Simulation summary

polar orthorhombic Hf0.5Zr0.5O2 whose cation sites are 6.25% Y and 3.12% Ge, with 1.56% of the O sites vacant to compensate, stress-free, one quasi-random Zr15Hf14Y2GeO63 cell, uniform polarization reversal through the tetragonal structure | PBEsol (remark: not checked against measurements) | transition-state energy for polarization switching, relative to the initial polar state: 40.1 meV per formula unit | energy of the switched state referenced to the as-built state, dopants staying on the same sites: 22.9 meV per formula unit | half the switched polarization along c: 46.5 μC cm⁻²
CoSi2 in Fm-3m, no. 225, free-standing (111) slab, 0.92 nm thick,, 9 atomic layers, both faces Si-terminated and cut 0.77 Å above the next Co layer, 300 K, current along [10-1] | PBEsol on rescaled r2SCAN geometries (remark: not checked against measurements) | G_ball/W (ΔEF = -0.2 eV): 12.5 G₀/nm | G_ball/W (ΔEF = -0.1 eV): 12.5 G₀/nm | G_ball/W (ΔEF = +0.1 eV): 9.80 G₀/nm | G_ball/W (ΔEF = +0.2 eV): 7.65 G₀/nm
Co(acac)3 adsorbed on hydroxylated α-Al2O3(0001), with 15.3 bridging OH per nm², coverage 0.73 per nm², intact | r2SCAN+rVV10 (remark: not checked against measurements) | ΔE_ads (negative means binding): -0.92 eV
layered hexagonal (held flat) GaN with Sc on 50% of the cation sites, clamped to the wurtzite phase's (0001) plane at +2% biaxial strain, one quasi-random Ga24Sc24N48 cell | r2SCAN (remark: not checked against measurements) | a lattice parameter: 3.451 Å | unit-cell parameter c: 4.625 Å
clean Mo(110) single-crystal surface, ordered monolayer of the phosphonic acid C6H6F9O3P (R-PO(OH)2 → RPO3H* + ½ H2, R = 1H,1H,2H,2H-perfluorohexyl), 2.38 molecules per nm², 1 per cell | rev-vdW-DF2 (remark: this kind of calculation missed its lab check) | monolayer thickness d between the uppermost atoms of the uncoated substrate and of the molecules, neglecting H: 7.9 Å
C vacancy near the interface of SiO2 on the (0001) and (000-1) faces of 4H-SiC, 5.8 Å into the 4H-SiC from interface 2, the C face, (000-1), of 4H-SiC against SiO2, at a site bonded to 4 Si, Fermi level at the VBM of 4H-SiC, against graphite | r2SCAN (remark: one site in one model; not checked against measurements) | formation energy for a defect charge of +2: 2.41 eV | formation energy for a defect charge of +1: 3.57 eV | formation energy for a defect charge of 0: 4.99 eV | formation energy for a defect charge of -1: 7.21 eV | formation energy for a defect charge of -2: 9.48 eV
a 2-atom W cluster on monolayer h-BN, lowest form found, unreacted with the surface | r2SCAN+rVV10 (remark: this method missed its lab check; the flat form isn't level) | island binding energy per atom with respect to well-separated adatoms (> 0 if bound): 1.92 eV | dissociation energy for loss of one atom as an isolated adatom: 3.85 eV | E/atom above the bulk metal: 6.09 eV | energy released per atom on forming the adsorbed cluster from free gas-phase atoms (positive if exothermic): 2.26 eV
an O vacancy holding one H in amorphous In-Ga-Zn oxide (In:Ga:Zn = 2:1:1), charge +1, with H bonded to In at 1.87 Å, In at 2.10 Å, and 2.67 Å from the nearest O | r2SCAN (remark: a learned potential made the glass; this method's wavenumbers just missed their lab check) | highest harmonic vibrational frequency of H: 1279 cm-1 | net atomic charge of H from Bader analysis: -0.43 e
B substituting for one Al atom in the outermost atomic layer of Al-terminated θ-CuAl2(001), B relaxes off the site | RPBE on rescaled rev-vdW-DF2 geometries (remark: the same calculation in rev-vdW-DF2 missed its lab check on pure metals) | substitutional incorporation energy (B source: gaseous BH3 minus 3/2 H2, Al sink: crystalline Al): 0.46 eV
bond scission of adsorbed CH3C(CH)CHC(CH3)CH2O that gives CH3C(C)CHC(CH3)CH2O* and H* on ruthenium (0001) | harmonic transition-state theory on r2SCAN+rVV10//rev-vdW-DF2 (remark: the same calculation in rev-vdW-DF2 missed its lab check on barriers) | log10 kf(200 °C) in s⁻¹: 11.7 | log10 kf(300 °C) in s⁻¹: 12.0 | log10 kf(400 °C) in s⁻¹: 12.2 | log10 of the reverse rate constant in s⁻¹ at 300 °C, per site at unit coverages: 7.4
(100)-oriented Si slab with a 2×1 reconstruction and every dimer atom singly terminated by F, recoil ejection of SiF from the surface, kick 25° from the outward normal at a random open azimuth to the group SiF as a whole, which has 3 Si-Si bonds to the surface and whose Si lies 1.51 Å below the highest atom, 1.18 nm² cell at 0 K, one trajectory after a recoil of 8.762 eV | r2SCAN molecular dynamics | local moment μ(SiF) (within atomic spheres, t = 10.4 fs): 0.00 μ_B | local moment μ(SiF) (within atomic spheres, t = 20.09 fs): 0.00 μ_B | local moment μ(SiF) (within atomic spheres, t = 33.67 fs): 0.00 μ_B | local moment μ(SiF) (within atomic spheres, t = 52.88 fs): 0.00 μ_B | local moment μ(SiF) (within atomic spheres, t = 70.94 fs): 0.00 μ_B | local moment μ(SiF) (within atomic spheres, t = 95.08 fs): 0.00 μ_B
one Na atom on suspended single-layer 1H-MoTe2 containing one Mo vacancy | HSE06+rVV10 on r2SCAN+rVV10 geometries (remark: not checked against measurements; assumes that the spin changes freely) | through-sheet diffusion barrier from where the atom lands: 1.34 eV